Computed values

According to PET-OMat-S (machine-learned potential), the (001) face of Y-Pd-Ni compound Y4PdNi (space group C2/c, #15) (film thickness 5.1 Å) has a surface energy of 0.8 J/m2.
According to MACE-MPA-0 (machine-learned potential), the (100) surface of Fe3PtNi2 (space group Pmma) (7.3 Å film) has a surface energy of 2.2 J/m2.
According to r2SCAN, the (010) face of Au-Cu-Ni-Sn compound AuCuNi3Sn2 (space group Cm, #8) (film thickness 9.8 Å) has a surface energy of 1.2 J/m2.
According to r2SCAN, the (110) face of Zn-Al compound ZnAl (space group P4/mmm, #123) (film thickness 11.9 Å) has a surface energy of 1.0 J/m2.
According to HISS, the (110) surface of IrCoGa2 (space group P4/mmm) (8.3 Å film) (remark: doubtful: it includes the strain energy of another functional's geometry) has a surface energy of 1.1 J/m2.
At the PET-MAD-S 1.6 (machine-learned potential) level, the (100) face of CaRuCuSi2 (calcium ruthenium copper silicide) (space group I-4m2, #119) (film thickness 11.9 Å) shows a surface energy of 1.5 J/m2.
According to PBEsol, the (110) face of half-Heusler ScNiBi (space group F-43m, #216) (film thickness 4.4 Å) has a surface energy of 1.3 J/m2.
According to PBEsol, the (10-10) surface of ScHfP2 (space group R-3m) (4.2 Å film) has a surface energy of 1.6 J/m2.